Simulation summary

| formula | space group | case | theory | remark | result |
|---|---|---|---|---|---|
| Pb₂RuTaO₆ | P4/mmm | at 10 GPa | r2SCAN+SOC | - | DOS within ~0.2 eV of EF 0.207 states/eV per atom; max. atomic spin moment ms 0.769 Bohr magnetons; highest atom-resolved orbital moment mL in absolute value 0.025 Bohr magnetons |
| In₂AgAu₃Sn₃ | P3m1 | +6.75% shear strain between [11-20] and [0001] | PBEsol | doubtful | DOS within ~0.2 eV of EF 0.320 states/eV per atom |
| VMoP2 | P63/mmc | on the lattice of MnMoP2 | LDA | - | DOS within ~0.2 eV of EF 0.536 states/eV per atom |
| Ag₇Au | C2/m | on the lattice of Ag7Cu | r2SCAN+rVV10 | - | DOS within ~0.2 eV of EF 0.225 states/eV per atom |
| MgSc2N | P63/mmc | +3% biaxial strain in the (0001) plane | AM05 | - | DOS within ~0.2 eV of EF 1.013 states/eV per atom |
| UNi₅Al₂ | I4/mmm | - | LDA | - | DOS within ~0.2 eV of EF 1.131 states/eV per atom; spin polarization ratio near the Fermi energy 70.99 %; max. atomic spin moment ms 0.879 Bohr magnetons |
| WC | P4/nmm | - | rSCAN | - | DOS within ~0.2 eV of EF 0.457 states/eV per atom; average Fermi velocity 7.506 10⁵ m/s |
| HfMoWN₃ | Imm2 | at 5 GPa | rev-vdW-DF2 | - | DOS within ~0.2 eV of EF 0.517 states/eV per atom |